{"formula": "atomic P on the Al-terminated NiAl(100) surface", "case": "1.5 P atoms/nm², most stable site", "xc": "RPBE on rescaled rev-vdW-DF2 geometries", "remark": "the same calculation in rev-vdW-DF2 missed its lab check on pure metals; the clean slab may be magnetic", "ΔE_P = E(P*) + (3/2) E(H2, gas) − E(*) − E(PH3, gas) [eV]": -1.66}
{"formula": "surface-bound atomic chlorine on copper (100)", "case": "1.7 × 10¹⁴ Cl atoms/cm², lowest-energy position", "xc": "rev-vdW-DF2", "remark": "this method missed its lab check on pure metals", "adsorption energy of Cl referenced to gaseous HCl minus ½ H2, negative if exothermic [eV]": -1.29}
{"formula": "clean AlAs(001)-c(4×4)β", "case": "reaction InCH3(g) → InCH3* (adsorption of a growth species), lateral cell size 1.28 nm²", "xc": "rev-vdW-DF2//r2SCAN+rVV10", "remark": "not checked against measurements; a bond of the slab itself opens", "binding energy of the adsorbate (negative if bound) [eV]": -1.58}
{"formula": "isolated HCl molecule on free-standing 1L h-BN with an 16-atom pyrene-type pore whose 10 rim atoms are each bonded to one H", "case": "the defect, once relaxed, is different on its two sides, one of which is termed upper", "xc": "RPBE-D3(0) on r2SCAN+rVV10 geometries", "remark": "r2SCAN+rVV10 missed its lab check on the few such cases measured", "E_ads in the upper-side physisorption well (negative = bound) [eV]": -0.287}
{"formula": "B_ad on ScSi(010) (Sc termination)", "case": "c < a < b, 1.7 B nm⁻², lowest-energy position", "xc": "r2SCAN+rVV10 on rescaled rev-vdW-DF2 geometries", "remark": "the same calculation in rev-vdW-DF2 missed its lab check on pure metals", "ΔE_B = E(B*) + (3/2) E(H2, gas) − E(*) − E(BH3, gas) [eV]": 0.61}
{"formula": "N/TiSi(210) (Si–Ti-terminated surface)", "case": "axes b < c < a, 1.0 N atoms/nm², most stable site", "xc": "RPBE on rescaled rev-vdW-DF2 geometries", "remark": "the same calculation in rev-vdW-DF2 missed its lab check on pure metals", "ΔE_N = E(N*) + (3/2) E(H2, gas) − E(*) − E(NH3, gas) [eV]": 0.03}
{"formula": "one Ne atom on free-standing graphene with a trivacancy", "xc": "RPBE-D3(0) on r2SCAN+rVV10 geometries", "remark": "r2SCAN+rVV10 missed its lab check on the few such cases measured", "ΔE_ads in the physisorption well (negative when bound) [eV]": -0.035}
{"formula": "S_ad on IrSi(011) (Si termination)", "case": "cell axes with b < a < c, 1.3 S/nm², most stable site", "xc": "RPBE on rescaled rev-vdW-DF2 geometries", "remark": "the same calculation in rev-vdW-DF2 missed its lab check on pure metals", "energy of adsorption per S atom from H2S gas with release of H2 gas (negative for an exothermic process) [eV]": -0.72}
{"formula": "B_ad on NbSi2(10-12) (Si termination)", "case": "1.0 × 10¹⁴ B atoms/cm², lowest-energy position", "xc": "BEEF-vdW on rescaled rev-vdW-DF2 geometries", "remark": "the same calculation in rev-vdW-DF2 missed its lab check on pure metals", "ΔE_B = E(B*) + (3/2) E(H2, gas) − E(*) − E(BH3, gas) [eV]": -1.01}
{"formula": "clean InN(000-1)-2×2 with In adatoms", "case": "reaction InCH3(g) → InCH3* (adsorption of a growth species), 1.30 nm² cell", "xc": "rev-vdW-DF2//r2SCAN+rVV10", "remark": "not checked against measurements; a bond of the slab itself opens", "energy of adsorption (negative when energetically favourable) [eV]": -3.15}
{"formula": "H-terminated InP(001)-(2×2)", "case": "reaction Sb2(g) → Sb2* (adsorption of a growth species), one H per dimer, 1.39 nm² cell", "xc": "r2SCAN+rVV10", "remark": "not checked against measurements", "binding energy of the adsorbate (negative if bound) [eV]": -1.24}
{"formula": "atomic C on the Si/Ti-terminated C54-TiSi2(131) surface", "case": "a < b < c axes, 1.4 C atoms/nm² coverage, lowest-energy site", "xc": "BEEF-vdW on rescaled rev-vdW-DF2 geometries", "remark": "the same calculation in rev-vdW-DF2 missed its lab check on pure metals", "ΔE_ads(C) vs. CH4(g) − 2 H2(g) (< 0 exothermic) [eV]": 1.80}
{"formula": "O_ad on ZrSi2(021) (Si termination)", "case": "c < a < b, 1.6 O nm⁻², lowest-energy position", "xc": "rev-vdW-DF2", "remark": "this method missed its lab check on pure metals", "energy of adsorption per O atom from H2O gas with release of H2 gas (negative for an exothermic process) [eV]": -1.54}
{"formula": "surface-bound atomic carbon on tungsten (100)", "case": "1.2 × 10¹⁴ C atoms/cm², lowest-energy position", "xc": "rev-vdW-DF2", "remark": "this method missed its lab check on pure metals", "ΔE_ads(C) vs. CH4(g) − 2 H2(g) (< 0 exothermic) [eV]": -0.31}
{"formula": "atomic O on the N-terminated ε-TaN(10-11) surface", "case": "1.2 O atoms/nm², most stable site", "xc": "rev-vdW-DF2", "remark": "this method missed its lab check on pure metals", "energy of adsorption per O atom from H2O gas with release of H2 gas (negative for an exothermic process) [eV]": -2.32}
{"formula": "adsorbed P on the (111) surface of ferromagnetic Ni", "case": "2.1 × 10¹⁴ P atoms/cm², lowest-energy position", "xc": "BEEF-vdW on rescaled rev-vdW-DF2 geometries", "remark": "the same calculation in rev-vdW-DF2 missed its lab check on pure metals", "ΔE_P = E(P*) + (3/2) E(H2, gas) − E(*) − E(PH3, gas) [eV]": -1.41}
{"formula": "one HF molecule on free-standing graphene with a four-atom hole (one C and its three neighbours)", "xc": "rev-vdW-DF2 on r2SCAN+rVV10 geometries", "remark": "r2SCAN+rVV10 missed its lab check on the few such cases measured", "ΔE_ads in the physisorption well (negative when bound) [eV]": -0.177}
{"formula": "atomic S on the TiN(100) surface", "case": "1.4 × 10¹⁴ S atoms/cm², lowest-energy position", "xc": "r2SCAN+rVV10 on rescaled rev-vdW-DF2 geometries", "remark": "the same calculation in rev-vdW-DF2 missed its lab check on pure metals", "energy of adsorption per S atom from H2S gas with release of H2 gas (negative for an exothermic process) [eV]": -0.87}
{"formula": "clean InAs (110)", "case": "reaction InCH3(g) → InCH3* (adsorption of a growth species), lateral cell area of 1.57 nm²", "xc": "RPBE//r2SCAN+rVV10", "remark": "not checked against measurements", "energy of adsorption (negative when energetically favourable) [eV]": -1.00}
{"formula": "one neon atom on suspended defect-free monolayer 1H-MoTe2", "xc": "HSE06-D3(BJ) on r2SCAN+rVV10 geometries", "remark": "r2SCAN+rVV10 missed its lab check on the few such cases measured", "ΔE_ads in the physisorption well (negative when bound) [eV]": -0.037, "relative energy ΔE at the minimum within the pore (free-gas reference) [eV]": 5.23}
{"formula": "lone H2 molecule on pristine, unsupported monolayer 1H-MoS2", "xc": "r2SCAN+rVV10", "remark": "r2SCAN+rVV10 missed its lab check on the few such cases measured", "ΔE_ads in the physisorption well (negative when bound) [eV]": -0.034}
{"formula": "lone H2 molecule on pristine, unsupported monolayer 1H-MoTe2", "xc": "HSE06-D3(BJ) on r2SCAN+rVV10 geometries", "remark": "r2SCAN+rVV10 missed its lab check on the few such cases measured", "ΔE_ads in the physisorption well (negative when bound) [eV]": -0.049}